Cd₂MgSe₂S in Cmc2₁ by strained cells' stresses (r2SCAN+rVV10) => longitudinal modulus, as AMSET was given it 77 GPa
Mg3Ge9B36C in R3m by HSEsol => theoretical least direct gap 1.67 eV, density 3.82 g/cm³, energy above competing phases 22 meV/atom
HfLaN₂ in R3̄m by r²SCAN => density 10.02 g/cm³, energy above competing phases -10 meV/atom, cohesive energy 6.74 eV/atom, states at Fermi level 0.27 per eV per atom
Bi3TiNbO9 in P21 by r2SCAN+rVV10 => energy of formation -2.25 eV/atom
Ti₂Tl₂O₅ in C2/m by r2SCAN+rVV10 => theoretical band gap 2.67 eV
Mo₂CaO₄ in Fd3̄m, temperature: 300 by HSE (remark: without scattering by spins) => lattice thermal conductivity in its best direction at 300 K by the Boltzmann equation in HSE06 1.67 W/(m K), mean lattice thermal conductivity with one isotope of each element at 300 K by the Boltzmann equation in HSE06 1.28 W/(m K), lattice thermal conductivity along a at 300 K by the Boltzmann equation in HSE06 1.08 W/(m K), lattice thermal conductivity along b at 300 K by the Boltzmann equation in HSE06 1.08 W/(m K), lattice thermal conductivity along c at 300 K by the Boltzmann equation in HSE06 1.67 W/(m K)
Ti₂CaBaO₆ in Amm2 by r2SCAN, without spin-orbit coupling, averaged at 300 K, over all directions => mean hole mass 1.52 mₑ
Be₂Ac₂O₅ in C2/c by Boltzmann equation in the hybrid HSE06 => share of the lattice thermal conductivity that is tunnelling between modes at 300 K by the Boltzmann equation in HSE06 19.64 %, ratio of the best direction's lattice thermal conductivity to the worst's at 300 K by the Boltzmann equation in HSE06 1.18, lattice thermal conductivity in HSE06 at 300 K in the worst direction 2.47 W/(m K), mean width of the phonons, as a share of their frequency, at 300 K by the Boltzmann equation in HSE06 3.18 %, mean lattice thermal conductivity at 300 K by the Boltzmann equation in HSE06 2.69 W/(m K)
As₄O₅Cl₂ in P2₁/c, (101̄)-oriented surface by r2SCAN+rVV10 (remark: perhaps lowered by a distortion) => surface energy 0.12 J/m2
Zr₅ScN₆ in C2/m by phonons alone in r2SCAN, at 300 K => mean free path of electrons at 300 K in r2SCAN 5.7 nm
Cr₂V₃B₆ in Cmmm by GGA-PBEsol => density 5.88 g/cm³, energy above competing phases 13 meV/atom, states at Fermi level 0.56 per eV per atom
Cu₃Mg₂Ge in P6₃/mmc by r²SCAN => width of the hyperbolic range of photon energy 0.00 eV, chroma C* 5, lightness L* 84, redness a* -4, yellowness b* 1, least plasma energy over polarisations 4.47 eV